Computed values

HNMe2 adsorbed on bare Cu(100), coverage 0.99 per nm², intact | vdW-DF2 | shortest bond from adsorbate N to surface Cu 2.23 Å